DFT results

With transition-state theory on ωB97M-V//r2SCAN+rVV10, we obtain for the reaction OH* + HexSH → C6H13S* + H2O (HexSH = hexanethiol) on a-HfO2 slab with 6.7 surface OH per nm² (1.19 nm² surface unit cell, gas-phase pressure of 10 Pa) (remark: not checked against measurements; one patch of a glass that a learned potential made) a −k_B d ln k_des/d(1/T) of the gaseous product at 250 °C of 0.79 eV and a log10 of the rate coefficient for desorption of the gaseous product in s⁻¹ at 250 °C of 8.8.